Simulation summary

At the HSE06 hybrid DFT level, an N vacancy with added 2 F near the interface of Si2N2O on Si(001) (0.2 Å into the Si from interface 1) (remark: one site in one model; the defect moves or rebonds away from this site; not checked against measurements) shows a binding energy (positive if bound) relative to 2 separate atoms of interstitial F 3.3 Å into the amorphous Si2N2O (Fermi level at the VBM of Si) of 6.29 eV and a binding energy (positive if bound) relative to 2 separate atoms of interstitial F 3.3 Å into the amorphous Si2N2O (Fermi level at mid-gap of Si) of 5.00 eV.